First-principles data

| Crystal | Space group | Case | Method | Remark | B0 [GPa] |
|---|---|---|---|---|---|
| intermetallic Fe₂Ru₉Zn | P4/mmm | - | PET-OMat-S (machine-learned potential) | - | 231 |
| Zr4PbC2Se | P-6m2 | - | PBEsol | - | 141 |
| Nb₃TiB₂Sn₂ | P3m1 | lattice parameters set to Nb₃TiC₂Sn₂ values | PBEsol | - | 185 |
| intermetallic LaFe₂Pb | P6₃/mmc | - | r²SCAN | doubtful | 66 |